Computed values

Within ωB97X-D3(BJ), the gas-phase silylation MoCp(CO)2(NO) + SiH4 → Mo(SiH3)(CO)2(NO) + CpH is found to have a Mo-Si distance (new bond in the first product) of 2.42 Å, a Mo-Si Mayer bond order (new bond in the first product) of 0.96, a Hirshfeld charge on the Mo in the first product of 0.34 e, a H-C distance (new bond in the second product) of 1.11 Å and a H-C Mayer bond order (new bond in the second product) of 0.92.

Within ωB97X-D3(BJ), the gas-phase silylation MoH2Cp2 + SiH4 → MoH2(SiH3)Cp + CpH is found to have a Mo-Si distance (new bond in the first product) of 2.33 Å, a Mo-Si Mayer bond order (new bond in the first product) of 1.07, a Hirshfeld charge on the Mo in the first product of 0.31 e, a H-C distance (new bond in the second product) of 1.11 Å and a H-C Mayer bond order (new bond in the second product) of 0.92.

Within ωB97X-D3(BJ), the gas-phase silylation MoO2Br2 + Si2H6 → MoO2(SiH3)Br + SiH3Br (remark: a species has a lower, rearranged form) is found to have a Mo-Si distance (new bond in the first product) of 2.55 Å, a Mo-Si Mayer bond order (new bond in the first product) of 0.94 and a Hirshfeld charge on the Mo in the first product of 0.75 e.

Within ωB97X-D3(BJ), the Mo(N(CH3)2)3(SiH3) + HN(CH3)2 product channel of the gas-phase Mo(N(CH3)2)4 + SiH4 reaction (remark: a ground state's spin is unsure) is found to have a Mo-Si distance (new bond in the first product) of 2.48 Å, a Mo-Si Mayer bond order (new bond in the first product) of 0.99 and a Hirshfeld charge on the Mo in the first product of 0.58 e.

Within ωB97X-D3(BJ), the gas-phase silylation reaction MoCl4 + SiHCl3 → Mo(SiCl3)Cl3 + HCl is found to have a Mo-Si distance (new bond in the first product) of 2.43 Å, a Mo-Si Mayer bond order (new bond in the first product) of 1.02, a Hirshfeld charge on the Mo in the first product of 0.49 e, a H-Cl distance (new bond in the second product) of 1.28 Å and a H-Cl Mayer bond order (new bond in the second product) of 0.99.

Within PBE0-D3(BJ), gaseous Mo(SiMe3)F5 is found to have a Mo-Si distance (centre to ligand) of 2.617 Å, a shortest Mo-F distance (centre to ligand) of 1.840 Å, a longest Mo-F distance (centre to ligand) of 1.860 Å, an intrinsic atomic orbital charge on the central Mo of 1.94 e and a Bader charge on the central Mo of 2.44 e.

Within ωB97X-D3(BJ), the gas-phase reaction MoOCl4 + SiH(OSiH3)3 → MoO(Si(OSiH3)3)Cl3 + HCl (second reactant: a molecular model of a hydride; surface modeled: silica) (remark: a species has a lower, rearranged form) is found to have a Mo-Si distance (new bond in the first product) of 2.59 Å, a Mo-Si Mayer bond order (new bond in the first product) of 0.77 and a Hirshfeld charge on the Mo in the first product of 0.69 e.

gaseous Mo(SiMe3)F5⁺ (doublet, rearranged, cation of: pentafluoro(trimethylsilyl)molybdenum) was studied in ωB97X-D3(BJ), where its Mo-Si distance equals 3.628 Å and its shortest Mo-F distance equals 1.776 Å.

Within ωB97X-D3(BJ), the gas-phase silylation MoO2(acac)2 + Si2H6 → MoO2(SiH3)(acac) + SiH3OC(CH3)(CHC(CH3)(O)) (acac: acetylacetonate) (remark: a species has a lower, rearranged form) is found to have a Mo-Si distance (new bond in the first product) of 2.55 Å, a Mo-Si Mayer bond order (new bond in the first product) of 0.94 and a Hirshfeld charge on the Mo in the first product of 0.80 e.

Within ωB97X-D3(BJ), the gas-phase reaction MoOF4 + SiH(OSiH3)3 → MoO(Si(OSiH3)3)F3 + HF (second reactant: a molecular model of a hydride; surface modeled: silica) is found to have a Mo-Si distance (new bond in the first product) of 2.54 Å, a Mo-Si Mayer bond order (new bond in the first product) of 0.81, a Hirshfeld charge on the Mo in the first product of 0.91 e, a H-F distance (new bond in the second product) of 0.93 Å and a H-F Mayer bond order (new bond in the second product) of 0.97.